Computed values

Formula	Symmetry	Theory	Remark	Enthalpy of mixing ΔH_mix from the P-1 end members KSO4 and KSeO4 [meV per atom]
triclinic K2SeSO8	P1, triclinic	HSE	doubtful: it relaxed to a cell whose proportions differ from the given one's by over 8%	2.020